Computed values

MACE-MPA-0 (machine-learned potential) gives cubic SnSrTi2O6 (Fm-3m) a bulk modulus K of 183 GPa. EAM (force field) gives rhombohedral Fe4CoPt2Ni (R3m) a bulk modulus K of 224 GPa.